formula  space group  case  functional  remark  result
Ti3PtSi4  #6  -  GGA-PBE  -  cell volume per atom 14.9 Å³/atom
ordered WSe0.25Te1.75  #6  -  DFT-LDA  -  density of states within about 0.4 eV of the Fermi energy 0.279 states/eV per atom
NiAgCu2  #11  -2% biaxial strain in the (010) plane  GGA-PBEsol  -  calculated bandgap energy 0.00 eV
Na2InCrO4  #12  -1.5% biaxial strain in the (001) plane  MACE-MPA-0 (machine-learned potential)  -  cell volume per atom 11.7 Å³/atom
ordered Sn0.25Ge0.25Si0.5O2  #47  +1% uniaxial strain along [010]  GGA-PBEsol  -  cell volume per atom 9.4 Å³/atom
Sr2HfTiO6  Fm-3m  -2.4% uniaxial strain along [001]  SevenNet-0+D3(BJ) (machine-learned potential)  -  ΔE vs. the undeformed cell 7.189 meV/atom; uniaxial stress (tension positive) -7.669 GPa
ordered PtS0.5Se1.5  #8  -  DFT-LDA  -  density of states within about 0.2 eV of the Fermi energy 0.210 states/eV per atom
SrScIr4  #216  +1.5% biaxial strain in the (001) plane  GGA-PBEsol  -  cell volume per atom 17.7 Å³/atom
ordered Al0.125In0.125Ga0.75Sb0.75As0.25  #44  -0.8% uniaxial strain along [010]  r²SCAN  -  ΔE vs. the undeformed cell 0.465 meV/atom; uniaxial stress (tension positive) -0.644 GPa
LiCdH2  #123  -  MACE-MPA-0 (machine-learned potential)  -  ΔHf 0.07 eV/atom
ordered Sn0.5Ge0.25Si0.25  #115  -0.5% biaxial strain in the (001) plane  GGA-PBEsol  -  cell volume per atom 27.6 Å³/atom
BaGeO2S  #123  -  GGA-PBE  doubtful: it includes the strain energy of another functional's geometry  ΔHf -1.37 eV/atom
SrAl2HfO6  #44  -  GGA-PBE  -  lattice parameter a 5.377 Å; lattice parameter b 7.509 Å; c-axis lattice parameter 5.250 Å; crystallographic density Dx 6.519 g cm⁻³; average nearest-neighbor distance ⟨dNN⟩ 1.971 Å
SnPbSi6  #160  -  GFN1-xTB (tight binding)  -  cell volume per atom 24.6 Å³/atom
InAlSb2  R3m  +1.5% biaxial strain in the (0001) plane  GGA-PBE  -  electron effective mass m* 0.03 m_e
Au3Ag5  #6  +2% uniaxial strain along [100]  GGA-PBEsol  -  distance from Au to its farthest first-shell neighbor 2.950 Å; average strain perpendicular to the loading direction -0.763 %
MgPbSn2O6  #146  -  GGA-PBE  -  mh* (harmonic average over directions) 2.020 m_e
Fe2CoNi  #44  -  PET-OMat-S (machine-learned potential)  -  cell volume per atom 11.2 Å³/atom
AlBN2  P3m1  +4.5% biaxial strain in the (0001) plane  PET-MAD-S 1.6 (machine-learned potential)  -  ΔE vs. the undeformed cell 53.79 meV/atom; avg. in-plane stress (+ = tension) 20.85 GPa
Au3Ga  Pm-3m  -  SCAN  -  elastic tensor component C44 2.40 GPa; isotropic Poisson ratio (VRH) 0.491; vL (polycrystal) 3.007 km s⁻¹; aggregate shear-wave velocity VS 0.406 km s⁻¹; Debye temperature derived from elastic moduli 54.16 K
W2S3Se  -  sheet, +1.5% uniaxial strain along a shortest lattice vector, other dimensions held  DFT-LDA  doubtful  electron affinity 3.87 eV
VZrS2Se2  -  sheet  GGA-PBEsol  -  average nearest-neighbor distance ⟨dNN⟩ 2.444 Å; separation of the outermost nuclei along the surface normal 3.114 Å; lattice parameter a 3.466 Å; lattice parameter b 6.011 Å; average nearest-neighbor distance at the 6-coordinate Zr site 2.583 Å
In2GeSiO7  #8  -  rSCAN  doubtful: it includes the strain energy of another functional's geometry  ΔHf -2.21 eV/atom
AuGaF4  #65  -  r²SCAN+D3(BJ)  doubtful  mh* (harmonic average over directions) 1.843 m_e
ordered Sn0.5Si0.5C4  #1  P1 order with 60% unlike pairs  GFN1-xTB (tight binding)  -  cell volume per atom 7.9 Å³/atom
Ti2PdPtGeSi  #25  -  GGA-PBEsol  -  ΔHf -0.82 eV/atom
InGa3O6  Cm  -  PET-OMat-S+D3(BJ) (machine-learned potential)  -  cell volume per atom 11.7 Å³/atom
Hf2N2O  #164  -  SevenNet-0 (machine-learned potential)  -  cell volume per atom 12.0 Å³/atom
B2 AlRh  -  -  DFT-LDA  -  bulk modulus B0 225 GPa
MoSi2-type TaNi2  -  -  PW91  -  calculated bandgap energy 0.00 eV
GeTaVS6  -  2D sheet  DFT-LDA  -  ΔHf -0.77 eV/atom
ordered InSe0.5S0.5  #187  -  r²SCAN  doubtful: it includes the strain energy of another functional's geometry  ΔHf -0.70 eV/atom